First-principles data

compound	symmetry	theory	remark	surface energy [J/m²]
orthorhombic Nb3Be3Ga2(001)	#63	DFT (r2SCAN)	-	2.26
monoclinic Zr2TiSnO8(111)	#3	DFT (r2SCAN)	-	1.37
tetragonal NbBe8Sn7As16(101)	#82	DFT (r2SCAN)	may be polar	0.78
spinel iron orthogermanate(100)	-	DFT (r2SCAN)	-	1.09